First-principles data

- wurtzite gallium nitride in No. 186, Ga-site Nb, charge 0, spin 1, about C3v symmetry, nucleus: N with 4 Ga at 1.94 to 1.95 Å, 4.44 Å from the atom with the most spin, mean of 6 alike: r²SCAN on HSE06 geometries (remark: in a test radical the isotropic part was over 25% off the all-electron value) isotropic ¹⁴N hfcc 1.00 MHz, axial part b of the ¹⁴N hyperfine interaction (A∥ = a_iso + 2b) 0.10 MHz
- wurtzite aluminum nitride in No. 186, Al-site Mo, charge -1, spin 2, about C1 symmetry, nucleus: N with 3 Al at 1.86 Å and 1 Mo at 2.12 Å, 2.12 Å from the atom with the most spin: HSE06 hybrid DFT isotropic ¹⁴N hfcc -1.67 MHz, axial part b of the ¹⁴N hyperfine interaction (A∥ = a_iso + 2b) -0.77 MHz, quadrupolar coupling constant CQ for nitrogen-14 0.63 MHz, asymmetry of the EFG tensor 0.12, spin-up minus spin-down electron count in the atom's Voronoi cell 0.123 electrons, net s-electron spin within the atom's projector augmented-wave sphere -0.002 electrons
- h-boron nitride, H–Mg defect pair (H_i–Mg_B), at the measured lattice, charge +1, spin 1/2, about C1 symmetry, nucleus: N with 3 B at 1.44 to 1.46 Å, 2.42 Å from the atom with the most spin: PBEsol on HSE06 geometries isotropic ¹⁴N hfcc 5.41 MHz, axial part b of the ¹⁴N hyperfine interaction (A∥ = a_iso + 2b) 2.48 MHz, quadrupolar coupling constant CQ for nitrogen-14 0.25 MHz, spin-up minus spin-down electron count in the atom's Voronoi cell 0.042 electrons